Within DFT-PBEsol, the band of the C-H stretch of CH bonded to two C and Rh (the lower in wavenumber of 2 such; one mode per cell) at the reacting site before the step C5H5* + H* → CpH (earlier: CpH dissociates at a bond to H) on clean Rh(111) (1.0 nm² cell) is found to have a mean bond length ⟨r⟩ of the stretching bonds of 1.098 angstrom.
NbI5(ads) on NbSi2(10-12) (Si-term., 6.5 CH3/nm² preadsorbed) (1.53 nm² cell) was studied in rev-vdW-DF2 (remark: this method missed its lab check on clean surfaces; the surface itself rearranges; includes a transfer of charge that depends on the cell, and is probably overstated; may include a further rebuilding of the surface), where its adsorption energy ΔE_ads (exothermic negative) equals -1.16 eV.
A C atom (in C2H6N; bonded to 3 H and N; one of 2 alike) of reacted W(NtBu)2(NMe2)2 (split into C10H24N3W (on Mo) and C2H6N (on Mo)) on clean Mo(110) (coverage 0.65 per nm²) was studied in RPBE ΔSCF on r2SCAN+rVV10 geometries (remark: its lab check passed, but had no case like this; other products may be lower), where its C 1s BE (vs. E_F, one-point calibration to experiment) equals 285.44 eV.
nitrogen vacancy near the Si3N4/Si(001) interface (0.5 Å into the Si from interface 2, at a site bonded to 3 Si) was studied in HISS (remark: one site in one model; the carrier is trapped on other atoms nearby; its rebonding leaves an atom further out short of a bond; not converged with the cell's size; the same calculation in HSE06 missed its lab check), where its effective correlation energy U_eff at charge state 0 equals 0.63 eV.
Within PBEsol ΔSCF on r2SCAN+rVV10 geometries, an N atom (bonded to 2 C and Si, and to Al of the surface) of intact adsorbed SiH2(NEt2)2 on am-Al2O3 with a surface OH concentration of 7.2 per nm² (coverage 0.45 per nm²) (remark: not checked against measurements; one small patch, and a learned potential made the glass; the surface is metastable, as it has a lower form) is found to have a N 1s ΔE_B vs. gas-phase BDEAS N bonded to 2 C and Si of 0.82 eV.
Within r2SCAN+rVV10//rev-vdW-DF2, *RuOF4 → *RuF4 + *O on CH3*-precovered Ru(0001), 5.9 CH3* nm⁻² (1.02 nm² cell) (remark: the same calculation in rev-vdW-DF2 missed its lab check on clean surfaces' barriers; any barrier to entering the layer is left out) is found to have a saddle-point energy with respect to the gaseous reactant of -4.90 eV.
Within optB88-vdW//rev-vdW-DF2, SiH2I2 on Co/Si-terminated CoSi(100) with 3.4 preadsorbed CO per nm² (1.17 nm² cell) (remark: the same calculation in rev-vdW-DF2 missed its lab check on clean surfaces; an adsorbed state may be short-lived) is found to have an adsorption energy ΔE_ads (exothermic negative) of -2.34 eV.
A freestanding 0.65 nm (111) film of cubic Al2 Sc1 [Fd-3m, cubic] (5 atomic layers, both faces Al-terminated and cut 1.64 Å above the next Sc layer, 300 K, current along [1-21]) was studied in DFT (r2SCAN) (remark: not checked against measurements; very sensitive to the Fermi level), where its ballistic conductance per unit width equals 3.57 G₀/nm, its ballistic electrical conductance divided by cross-section area equals 0.423 ×10¹⁵ S/m², its bulk-normalized ballistic conductance per area equals 0.773 and its conductivity normalised by its bulk value at the same constant τ equals 0.688.